interstitial iron within the layer of free-standing single-layer 2H-WS2 was studied in rev-vdW-DF2 (remark: the same atoms are lower as another defect; not checked against measurements), where its binding energy of the free neutral atom to the sheet (positive if bound) equals -0.54 eV.
Within HSE06 hybrid DFT, Cr_ad on free-standing ML 2H-MoS2 (remark: not checked against measurements) is found to have a binding energy of the free neutral atom to the sheet (positive if bound) of 0.79 eV.